* a-SiO₂ (4.1 OH/nm²), surface Si atom (bonded to 3 O, and to O of the adsorbate; 1.8 Å below the adsorbate-free surface's top heavy atom) beside the adsorbed product of the step OH* + CF3COOH → O2CCF3* + H2O, coverage 0.69 × 10¹⁴ cm⁻²: r²SCAN on r²SCAN+rVV10 geometries (remark: one small patch, and a learned potential made the glass; the surface is metastable, as it has a lower form; the product may have lower forms) ground-state QTAIM charge of Si 3.23 e, Bader charge on Si in the core-hole state, including the charge of the hole 3.49 e
* InGaZnO₄ (amorphous, quench rate = 3 K/ps), H atom (of a hydroxyl; nearest O at 0.974 and 2.20 Å; its O has In at 2.19 Å (which has 5 O), In at 2.19 Å (6 O), In at 2.30 Å (5 O)) at an O vacancy holding two H (charge +2; as one H on metal and a hydroxyl; the missing O was bonded to 2 In and 1 Zn; nearest metals In at 2.1 Å, Zn at 2.1 Å, In at 2.2 Å, Ga at 2.9 Å and Zn at 3.4 Å): HSE06 on r²SCAN geometries (remark: such values missed their lab check, which had only other elements; a learned potential made the glass) ²H C_Q 0.277 MHz, asymmetry parameter η of the electric field gradient tensor 0.05